DFT results

With DFT-PBEsol, we obtain for the (010) surface of SnGeO4 in Cmmm (13.1 Å thin film) a CBM depth below vacuum of 6.5 eV.
With RPBE, we obtain for the (110) surface of CoMoSi in F-43m (7.8 Å thin film) a CBM depth below vacuum of 4.4 eV.
With WC, we obtain for the (110) surface of ScYN2 in P4/mmm (9.5 Å thin film) a CBM depth below vacuum of 2.9 eV.
Calculations on the (010) surface of Zn2HgCdS4 in Cm (5.9 Å thin film) with PBE+D3 yield a CBM depth below vacuum of 4.0 eV.
Calculations on an ultrathin sheet of TlAuI4 in P21/c (1 ML) with HSEsol yield a CBM depth below vacuum of 5.3 eV.
With DFT-r2SCAN, we obtain for the (10-10) surface of 2H-carborundum in P63mc (10.7 Å slab, dangling bonds saturated with H) a CBM depth below vacuum of 2.0 eV.
Calculations on the (100) surface of Ti2ZrHfO8 in Imm2 (10.1 Å thin film) with DFT-PBEsol yield a CBM depth below vacuum of 5.4 eV.
Calculations on the (10-10) surface of MgS (magnesium monosulfide) in P63mc (10.4 Å thin film) with DFT-r2SCAN yield a CBM depth below vacuum of 3.3 eV.